Calculated properties

Q: What does PBE0-D3(BJ) give for gaseous WO2I2?
A: The dipole moment is 2.52 D, the HOMO energy is -8.41 eV, the calculated HOMO-LUMO gap is 4.86 eV, the zero-point energy is 20.7 kJ/mol, the standard entropy at 298 K is 380 J/(mol K) and the harmonic wavenumber of the strongest infrared band is 1019 cm-1.

Q: What does RPA@PBEsol//r2SCAN+rVV10 give for EtSH adsorbed on bare monoclinic HfO2(-111) (coverage 0.76 per nm², intact) (remark: not checked against measurements; at best metastable, as a reacted form is lower in r2SCAN+rVV10)?
A: The adsorption energy (negative if bound) is -0.96 eV.

Task: estimate the HSE06 ΔSCF on r2SCAN geometries result for an O atom (neighbours Ga at 1.82 Å (which has 4 O), Ga at 1.85 Å (4 O), Ga at 1.95 Å (5 O)) in gallium zinc oxide (amorphous, 5 Ga per 1 Zn) (defect-free, quenched sample 1) (remark: not checked against measurements; a learned potential made the glass).
Answer: core-level O 1s binding-energy shift (relative to its element's mean in the defect-free film) 0.70 eV

Q: What does DFT (PBEsol) give for wurtzite AlN containing 16.7 at.% gadolinium relative to total cations ((0001) film at -3% biaxial strain, one quasi-random Al40Gd8N48 cell) (remark: not checked against measurements)?
A: The longitudinal sound speed along c at open circuit is 8.57 km/s.

Q: What does HSE06 on r2SCAN+rVV10 geometries give for tetragonal ZrO$_2$ in P42/nmc with non-compensating O vacancies at 4.69% of the O sites (stress-free, Zr32O61 cell) (remark: not checked against measurements)?
A: The highest filled level relative to the polar Pca21 phase's (aligned at the anions) is 0.62 eV and the lowest empty level relative to the polar Pca21 phase's (aligned at the anions) is 0.18 eV.

Task: estimate the DFT (PBEsol) result for a 5-atom Mo nanocluster on the CH$_3$-capped Si(111) surface, one CH$_3$ per top Si atom (lowest form found, unreacted with the surface) (remark: the same calculation in r2SCAN+rVV10 missed its lab check; rests on an intact structure that is metastable against reacting with the surface).
Answer: energy per atom relative to the bulk metal 3.46 eV, binding energy per atom against free atoms (positive if bound) 3.66 eV and energy to split into adsorbed clusters of 3 and 2 atoms 4.97 eV

Task: estimate the DD-PBE0 result for O vacancy in amorphous Ga–Zn–O with a cation ratio Ga:Zn of 1:2 (156-atom sample no. 3, Fermi level at the conduction band minimum, against ½O2) (remark: a learned potential made the glass; not checked against measurements).
Answer: formation energy at the most stable site (charge +2) 4.51 eV and formation energy at the most stable site (charge 0) 2.81 eV

Task: estimate the PBE0-D3(BJ)//ωB97X-D3(BJ) result for bond scission in a free Ru(C$_6$H$_6$)$_2$ molecule to form Ru(C$_6$H$_6$) and C$_6$H$_6$ (remark: not checked against measurements).
Answer: bond dissociation energy at 0 K 1.90 eV

Q: What does r2SCAN meta-GGA give for the 11 O atoms (those within 4 Å of the defect) at an O vacancy holding one H (charge -1; as H on metal; the missing O was bonded to 2 In and 1 Zn; nearest metals In at 1.4 Å, In at 2.4 Å, Zn at 2.6 Å, Ga at 3.1 Å and In at 3.7 Å) in low-density a-InGaZnO$_4$ model with ρ = 4.75 g·cm⁻³ (remark: not checked against measurements; a learned potential made the glass; metals trap two of the electrons, and in HSE06 such forms are almost never as stable as charge +1; without the cell's charged background, about 0.2 eV higher per unit of positive charge)?
A: The mean initial-state O 1s binding-energy shift (relative to the same atoms without the defect) is -0.30 eV.

Q: What does ωB97M-V//ωB97X-D3(BJ) give for the gas-phase dissociation TaCl4(NEtMe)⁺ → TaCl4 + NEtMe⁺ (rearranged) (remark: not checked against measurements; the ion is at best metastable)?
A: The dissociation energy at 0 K is -0.08 eV.

Q: What does RPBE ΔSCF on r2SCAN+rVV10 geometries give for an F atom (bonded to Al and Ru of the surface) of reacted ClF3 (split into Cl (on Al and Ru), F (on Al and Ru) and 2 × F (on Al)) on clean RuAl(110) (coverage 1.00 per nm²) (remark: not checked against measurements; other products may be lower)?
A: The core-level F 1s binding-energy shift (relative to F bonded to Cl in gaseous ClF3, the mean over its unlike such atoms, after adding the adsorbate-free surface's work function) is -4.28 eV.

Q: What does ωB97M-V//ωB97X-D3(BJ) give for the reaction SnCl$_3$(OAc)⁺(g, rearranged) → SnCl$_2$(OAc)(g) + Cl⁺(g) (remark: not checked against measurements)?
A: The dissociation energy at 0 K is 6.26 eV.

Task: estimate the r2SCAN+rVV10 result for tetragonal HfO$_2$ (P42/nmc) with cation sites 6.25% occupied by Si and O sites 3.12% vacant, uncompensated (stress-free, one quasi-random Hf30Si2O62 cell) (remark: the tetragonal cell is distorted, and is tetragonal only on average; the cell is held, and may deform if free).
Answer: mean Born effective charge of Si 3.92 e, mean Born effective charge of Hf 5.12 e and mean Born effective charge of O -2.60 e

Q: What does DFT-LDA give for layered hexagonal (held flat) AlN with Ca on 12.5% of the cation sites and Hf on 12.5% of the cation sites (stress-free, one quasi-random Al36Ca6Hf6N48 cell) (remark: not checked against measurements)?
A: The energy relative to the wurtzite phase is 120.5 meV per formula unit.

Task: estimate the transition-state theory on optB88-vdW//r2SCAN+rVV10 result for the reaction [C6H5S]* + Ru(tmm)(CO)3 → [C6H5S]Ru(tmm)(CO)2* + CO (Ru(tmm)(CO)3 = tricarbonyl(trimethylenemethane)ruthenium) at a full inhibitor layer of benzenethiol (bound by PhSH → C6H5S* + ½ H2; 2.8 per nm²) on clean TiN(100) (1.78 nm² cell, gas at 10 Pa) (remark: not checked against measurements; a higher saddle may lie on the way; a spectator ligand has slipped on or left its metal; an unconfirmed saddle; its electronic state is in doubt; the separated products may be too high; with estimated vibrations).
Answer: log10 of the net rate per site in s⁻¹, ignoring competing reactions (150 °C) -11.8, log10 of the net rate per site in s⁻¹, ignoring competing reactions (250 °C) -10.0 and log10 of the net rate per site in s⁻¹, ignoring competing reactions (350 °C) -8.7

Task: estimate the ωB97M-V//r2SCAN+rVV10 with a CCSD(T) cluster correction result for the reaction N-H* + SiH(NMe2)3 → N-SiH(NMe2)2* + HNMe2 (first ligand exchange) on β-Si$_3$N$_4$(0001) with 6.0 surface NH$_2$ and 6.0 surface NH species per square nanometre (1.50 nm² cell) (remark: not checked against measurements).
Answer: adsorption energy before reaction (negative if bound) -0.67 eV, reaction energy (from the separated reactants to the separated products) -0.57 eV, reaction energy (from the separated reactants to the adsorbed products, before desorption) -0.96 eV and desorption energy of the gaseous product 0.39 eV

Q: What does ωB97M-V//ωB97X-D3(BJ) give for the gas-phase dissociation HfF4(PH3)⁺ (in loosely held pieces) → HfF4 + PH3⁺ (remark: not checked against measurements)?
A: The dissociation energy at 0 K is 0.44 eV.

Q: What does CCSD(T)//ωB97X-D3(BJ) give for the reaction of WCl$_6$ with N$_2$H$_4$ to form W(NH$_2$NH)Cl$_5$ and HCl in the gas phase (remark: the same calculation in ωB97M-V missed its lab check on activation energies; its basis overbinds saddles with such heavy atoms, so the barrier is probably too low)?
A: The activation enthalpy at 298 K (from separated reactants, singlet path) is 43.1 kJ/mol.

Task: estimate the transition-state theory on PBEsol with r2SCAN+rVV10's prefactor result for a single adatom of Mo on Ta(110) with one quarter of its top-layer sites taken by W (remark: not checked against measurements; the added element's arrangement is assumed).
Answer: rate per path of hopping in the easiest direction (25 °C) 2e-08 s⁻¹, rate per path of hopping in the easiest direction (100 °C) 0.00023 s⁻¹, rate per path of hopping in the easiest direction (250 °C) 9.8 s⁻¹ and rate per path of hopping in the easiest direction (400 °C) 3600 s⁻¹

Task: estimate the optB88-vdW//rev-vdW-DF2 result for SiH$_2$F$_2$(ads) on TiSi$_2$(021) (C49 structure, Si termination, a < c < b) (remark: the same calculation in rev-vdW-DF2 missed its lab check; some starts fell apart, so it may be short-lived).
Answer: adsorption energy (negative if bound) -0.22 eV and formation energy (against HF(g), SiH4(g) and H2(g)) -2.80 eV

Q: What does r2SCAN+rVV10//rev-vdW-DF2 give for cleavage of hydrogen from surface-bound CH$_2$OH, with CHOH and H both staying adsorbed, on Al$_3$Ti(110) terminated by aluminum (remark: not checked against measurements)?
A: The reaction energy (each species adsorbed separately) is 0.75 eV.

Q: What does r2SCAN+rVV10 give for Cu ad-cluster of 5 atoms on Cu(111) (unreacted with the surface) (remark: this method missed its lab check)?
A: The energy of the heaped or upright form less the flat-lying form is 0.59 eV.

Q: What does B3LYP-D4/C-PCM give for the second transition state in the aqueous cleavage of the Si-O bond of Si(OH)3-OTi(OH)3 (a cluster model of a silicate of Ti) by H3PO4 (3 further explicit waters, etchant at 1 mol/L, associative path; at this point: H transfer)?
A: The Si-O distance (bond to the leaving group) is 1.826 Å and the magnitude of the imaginary frequency is 688 cm-1.

Task: estimate the HSE06 on r2SCAN geometries result for a Zn atom (neighbours O at 1.91, 1.95, 1.99 and 2.02 Å; nearest metal Zn at 2.91 Å; 2.35 Å from the defect) at interstitial H (charge 0; as H on metal; nearest metals Zn at 1.7 Å, In at 2.2 Å, Zn at 2.3 Å, Zn at 2.7 Å and In at 3.2 Å) in indium zinc oxide (amorphous, 1 In per 2 Zn) (remark: a learned potential made the glass; the structure isn't a minimum in HSE06; the isotropic part lacks core polarization; this form is never the stable one in HSE06).
Answer: isotropic ⁶⁷Zn hyperfine coupling -9.4 MHz, principal ⁶⁷Zn hyperfine value (smallest in size) -7.6 MHz, principal ⁶⁷Zn hyperfine value (middle in size) -9.3 MHz and principal ⁶⁷Zn hyperfine value (largest in size) -11.3 MHz